Computed values

r2SCAN meta-GGA run on amorphous form of InGaZnO₄, O atom (bonded to 2 Ga and 1 Zn; 3.02 Å from the defect) at interstitial H (charge +1; as a hydroxyl; nearest metals Ga at 2.4 Å, Zn at 2.6 Å, Ga at 2.6 Å, Ga at 3.1 Å and Zn at 3.1 Å) (remark: such values missed their lab check; a learned potential made the glass) finished: ¹⁷O QCC (C_Q) = 4.97 MHz, asymmetry parameter η of the electric field gradient tensor = 0.65